Simulation summary

[PBE] orthorhombic ZrIrSi2 (Pmn21): volumetric mass density = 9.008 g/cm^3, nearest-neighbor distance averaged over all atoms = 2.554 Å, unit-cell parameter a = 4.030 Å, cell length b = 5.837 Å, unit cell dimension c = 5.322 Å, average Ir-site bond length (7 nearest neighbors) = 2.553 Å
[PBE] tetragonal VZrC2 (P4/mmm): heat of formation = -0.50 eV/atom